First-principles data

Within DFT-r2SCAN, Ta substituting for Ti in TiPtCu4 (space group F-43m) (1 in 4) is found to have a substitution energy of 0.56 eV. Nitrogen-site sulfur (site 1 of 4) in InAl2N2As (space group Cm) (1-in-12 replacement) was studied in DFT-HSE06, where its substitution energy equals -0.24 eV.